[RPBE//rev-vdW-DF2] H2O* → OH* + H* on Mo(110) already carrying 6.2 × 10¹⁴ I adatoms/cm², in-plane cell area 1.12 nm² (remark: not checked against measurements): reaction energy (each species adsorbed separately) = -0.90 eV
[r2SCAN+rVV10] clean Ge(111)-(2×2) with adatoms, reaction SnCl4(g) → SnCl3* + Cl* (dissociative adsorption; SnCl3 goes to the Ge rest atom and Cl to the Ge adatom) at an adatom and the nearest rest atom (bare Ge and bare Ge), A = 1.66 nm² per surface cell: zero-point correction to the activation barrier (from the adsorbed state) = 0.00 eV, zero-point correction to the transition-state energy (relative to the separated reactants) = 0.01 eV, zero-point correction to the adsorption energy before reaction = 0.01 eV, zero-point correction to the reaction energy (from the separated reactants to the product) = 0.02 eV